crystal, system, functional, remark, result
gaseous MoCp(NH2)2, name: diamido(cyclopentadienyl)molybdenum, G0W0@ωB97X-D3(BJ)//ωB97X-D3(BJ), not checked against measurements; a ground state's spin is unsure, "IE of occupied level 19, numbered from the top with degenerate levels merged 15.6 eV; IE of occupied level 20, numbered from the top with degenerate levels merged 17.8 eV; IE of occupied level 21, numbered from the top with degenerate levels merged 18.3 eV; IE of occupied level 22, numbered from the top with degenerate levels merged 22.8 eV; IE of occupied level 23, numbered from the top with degenerate levels merged 24.8 eV; IE of occupied level 24, numbered from the top with degenerate levels merged 27.2 eV"
gaseous MoOCl(OtBu), name: (tert-butoxo)chlorooxomolybdenum, G0W0@ωB97X-D3(BJ)//ωB97X-D3(BJ), not checked against measurements, "IE of occupied level 19, numbered from the top with degenerate levels merged 14.6 eV; IE of occupied level 20, numbered from the top with degenerate levels merged 14.6 eV; IE of occupied level 21, numbered from the top with degenerate levels merged 14.6 eV; IE of occupied level 22, numbered from the top with degenerate levels merged 16.0 eV; IE of occupied level 23, numbered from the top with degenerate levels merged 16.6 eV; IE of occupied level 24, numbered from the top with degenerate levels merged 19.0 eV"
gaseous Ge(OEt)3, name: triethoxogermanium, G0W0@ωB97X-D3(BJ)//ωB97X-D3(BJ), not checked against measurements, "IE of occupied level 19, numbered from the top with degenerate levels merged 23.9 eV; IE of occupied level 20, numbered from the top with degenerate levels merged 30.3 eV; IE of occupied level 21, numbered from the top with degenerate levels merged 30.9 eV"
gaseous SnMe(NMe2)2, name: bis(dimethylamido)(methyl)tin, G0W0@ωB97X-D3(BJ)//ωB97X-D3(BJ), not checked against measurements, "IE of occupied level 19, numbered from the top with degenerate levels merged 22.0 eV; IE of occupied level 20, numbered from the top with degenerate levels merged 22.6 eV; IE of occupied level 21, numbered from the top with degenerate levels merged 27.0 eV"